Formula, Symmetry, System, Theory, Substitution energy [eV]
orthorhombic Bi2Al4O9, "Pbam, orthorhombic", "Sb-for-Bi substitution (Sb_Bi), 1 in 4", MACE-MPA-0 (machine-learned potential), -0.1